Q: What does r2SCAN meta-GGA give for Au2Ge3 [P63/mmc]?
A: The avg. Bader vol. (Au) is 22.5 Å3 and the avg. Bader vol. (Ge) is 18.4 Å3.

Task: estimate the r²SCAN+rVV10 result for C15H12Br2O3 [P-1].
Answer: avg. Bader vol. (C) 9.7 Å3, avg. Bader vol. (H) 6.0 Å3, avg. Bader vol. (O) 14.8 Å3 and avg. Bader vol. (Br) 36.9 Å3

Task: estimate the r2SCAN meta-GGA result for Y2MnGe2 [C2/m].
Answer: avg. Bader vol. (Y) 17.1 Å3, avg. Bader vol. (Mn) 17.0 Å3 and avg. Bader vol. (Ge) 27.1 Å3

Q: What does r²SCAN+rVV10 give for Cs2KGdAt6 [Fm-3m]?
A: The avg. Bader vol. (Cs) is 49.1 Å3, the avg. Bader vol. (K) is 20.2 Å3, the avg. Bader vol. (Gd) is 18.6 Å3 and the avg. Bader vol. (At) is 64.3 Å3.

Task: estimate the r²SCAN+rVV10 result for MnSn2S3 [Pnma].
Answer: avg. Bader vol. (Mn) 13.2 Å3, avg. Bader vol. (Sn) 24.1 Å3 and avg. Bader vol. (S) 27.5 Å3

Q: What does r2SCAN meta-GGA give for NiPt2 [I4/mmm]?
A: The avg. Bader vol. (Ni) is 9.6 Å3 and the avg. Bader vol. (Pt) is 16.0 Å3.

Q: What does r²SCAN+rVV10 give for C18H42O2OsP2 [P-1]?
A: The avg. Bader vol. (Os) is 22.9 Å3, the avg. Bader vol. (H) is 6.5 Å3, the avg. Bader vol. (C) is 9.3 Å3, the avg. Bader vol. (P) is 10.5 Å3 and the avg. Bader vol. (O) is 18.4 Å3.

Q: What does r²SCAN+rVV10 give for Ba2HfTiSe6 [R-3m]?
A: The avg. Bader vol. (Ba) is 28.3 Å3, the avg. Bader vol. (Hf) is 12.7 Å3, the avg. Bader vol. (Ti) is 9.4 Å3 and the avg. Bader vol. (Se) is 31.9 Å3.

Q: What does r²SCAN+U give for Li4NpO5 [I4/m]?
A: The avg. Bader vol. (Li) is 3.0 Å3, the avg. Bader vol. (Np) is 13.7 Å3 and the avg. Bader vol. (O) is 14.4 Å3.

Q: What does r2SCAN meta-GGA give for CoNi [P-3m1]?
A: The avg. Bader vol. (Co) is 10.4 Å3 and the avg. Bader vol. (Ni) is 10.8 Å3.

Q: What does r2SCAN meta-GGA give for Sr5ZnGa4 [P4/mmm]?
A: The avg. Bader vol. (Sr) is 21.2 Å3, the avg. Bader vol. (Zn) is 36.2 Å3 and the avg. Bader vol. (Ga) is 37.5 Å3.

Q: What does r²SCAN+rVV10 give for La3AuN [Cmcm]?
A: The avg. Bader vol. (La) is 25.1 Å3, the avg. Bader vol. (Au) is 35.5 Å3 and the avg. Bader vol. (N) is 15.7 Å3.

Q: What does r2SCAN meta-GGA give for Zr2C [P-3m1]?
A: The avg. Bader vol. (Zr) is 18.7 Å3 and the avg. Bader vol. (C) is 14.8 Å3.

Task: estimate the r2SCAN meta-GGA result for Na3NbF8 [C2/c].
Answer: avg. Bader vol. (Na) 8.2 Å3, avg. Bader vol. (Nb) 8.1 Å3 and avg. Bader vol. (F) 14.2 Å3

Task: estimate the r²SCAN+U result for BiCr2SbO8 [Cmmm].
Answer: avg. Bader vol. (Bi) 12.4 Å3, avg. Bader vol. (Cr) 7.9 Å3, avg. Bader vol. (Sb) 8.9 Å3 and avg. Bader vol. (O) 12.3 Å3

Task: estimate the r2SCAN meta-GGA result for TiMnCoGa [Pmmm].
Answer: avg. Bader vol. (Ti) 9.9 Å3, avg. Bader vol. (Mn) 13.3 Å3, avg. Bader vol. (Co) 14.4 Å3 and avg. Bader vol. (Ga) 14.9 Å3

Task: estimate the r2SCAN meta-GGA result for Zn2InAs2 [P-3m1].
Answer: avg. Bader vol. (Zn) 15.1 Å3, avg. Bader vol. (In) 21.4 Å3 and avg. Bader vol. (As) 26.1 Å3

Task: estimate the r2SCAN meta-GGA result for Y2VCo16 [R3m].
Answer: avg. Bader vol. (Y) 14.0 Å3, avg. Bader vol. (V) 10.2 Å3 and avg. Bader vol. (Co) 12.7 Å3

Q: What does r2SCAN meta-GGA give for La6Au5Sn [Cmmm]?
A: The avg. Bader vol. (La) is 23.2 Å3, the avg. Bader vol. (Au) is 31.4 Å3 and the avg. Bader vol. (Sn) is 33.9 Å3.

Task: estimate the r²SCAN+U result for K3UF7 [I41/a].
Answer: avg. Bader vol. (K) 19.5 Å3, avg. Bader vol. (U) 16.5 Å3 and avg. Bader vol. (F) 16.7 Å3

Task: estimate the r²SCAN+U result for Cu3Co4ZrO12 [Immm].
Answer: avg. Bader vol. (Cu) 8.9 Å3, avg. Bader vol. (Co) 6.8 Å3, avg. Bader vol. (Zr) 10.0 Å3 and avg. Bader vol. (O) 9.5 Å3

Task: estimate the r2SCAN meta-GGA result for Li4Pr3Ge4 [Immm].
Answer: avg. Bader vol. (Li) 3.6 Å3, avg. Bader vol. (Pr) 23.1 Å3 and avg. Bader vol. (Ge) 36.0 Å3

Q: What does r²SCAN+U give for Na2CeNpCl8 [P-1]?
A: The avg. Bader vol. (Na) is 9.6 Å3, the avg. Bader vol. (Ce) is 20.5 Å3, the avg. Bader vol. (Np) is 21.4 Å3 and the avg. Bader vol. (Cl) is 36.3 Å3.

Task: estimate the r²SCAN+U result for AgCu6VMo5O24 [P1].
Answer: avg. Bader vol. (Ag) 19.8 Å3, avg. Bader vol. (Cu) 9.7 Å3, avg. Bader vol. (V) 7.5 Å3, avg. Bader vol. (Mo) 10.9 Å3 and avg. Bader vol. (O) 15.4 Å3

Task: estimate the r2SCAN meta-GGA result for CrNi14Ir [Amm2].
Answer: avg. Bader vol. (Cr) 9.3 Å3, avg. Bader vol. (Ni) 10.7 Å3 and avg. Bader vol. (Ir) 16.2 Å3

Q: What does r2SCAN meta-GGA give for Ti5VC6 [C2/m]?
A: The avg. Bader vol. (Ti) is 7.7 Å3, the avg. Bader vol. (V) is 7.8 Å3 and the avg. Bader vol. (C) is 12.1 Å3.

Q: What does r2SCAN meta-GGA give for Mn2Rh3Sn [Cmmm]?
A: The avg. Bader vol. (Mn) is 10.7 Å3, the avg. Bader vol. (Rh) is 17.7 Å3 and the avg. Bader vol. (Sn) is 14.9 Å3.

Task: estimate the r²SCAN+rVV10 result for C11H8Cl2N2OS [P-1].
Answer: avg. Bader vol. (C) 9.5 Å3, avg. Bader vol. (H) 5.6 Å3, avg. Bader vol. (O) 16.9 Å3, avg. Bader vol. (N) 14.2 Å3, avg. Bader vol. (S) 24.9 Å3 and avg. Bader vol. (Cl) 30.0 Å3

Q: What does r2SCAN meta-GGA give for RaZn2As2 [I4/mmm]?
A: The avg. Bader vol. (Ra) is 30.8 Å3, the avg. Bader vol. (Zn) is 14.7 Å3 and the avg. Bader vol. (As) is 29.8 Å3.

Task: estimate the r2SCAN meta-GGA result for Mg2PdPt6 [P42/mnm].
Answer: avg. Bader vol. (Mg) 5.0 Å3, avg. Bader vol. (Pd) 16.9 Å3 and avg. Bader vol. (Pt) 18.4 Å3

Task: estimate the r2SCAN meta-GGA result for LaFe2Ge2 [I4/mmm].
Answer: avg. Bader vol. (La) 21.2 Å3, avg. Bader vol. (Fe) 14.3 Å3 and avg. Bader vol. (Ge) 20.9 Å3

Task: estimate the r2SCAN meta-GGA result for Rh5PtGa4 [P4/mmm].
Answer: avg. Bader vol. (Rh) 15.7 Å3, avg. Bader vol. (Pt) 17.5 Å3 and avg. Bader vol. (Ga) 10.5 Å3